Calculated properties

Calculations on C at the coincidence boundary between Ru (0001) and trigonal α-quartz SiO₂ (0001) terminated by O (lowest-energy site, one solute atom per 0.82 nm², 13:4 surface unit cell match, twist angle 13.9°, SiO₂ strain -0.9% and -0.9%) with r2SCAN meta-GGA (remark: an idealized interface, with no sites tried inside the SiO2) yield a Voronoi volume of the C solute of 10.1 Å^3.